First-principles data

TASK gives PrSCl (space group P4/nmm) a magnetic moment of 0.7 μB per atom. GGA-PBEsol predicts that Ba₂MnWO₆ (space group Fm3̄m) (P = 10 GPa) has a magnetic moment of 0.4 μB per atom.